bare (-111) surface of monoclinic ZrO2, surface Zr atom (bonded to 6 O, and to N of the adsorbate; 1.4 Å below the adsorbate-free surface's top heavy atom) beside intact adsorbed NF3, at a coverage of 0.75/nm² by HSE06 ΔSCF on r2SCAN+rVV10 geometries (remark: its lab check passed, but had no case like this; its calibration, in a metal, may not carry over; at best metastable, as a reacted form is lower; less sure for a transition metal in a compound) → Zr 3d5/2 BE (vs. E_vac of the adsorbate-free surface, one-point calibration to experiment) 186.83 eV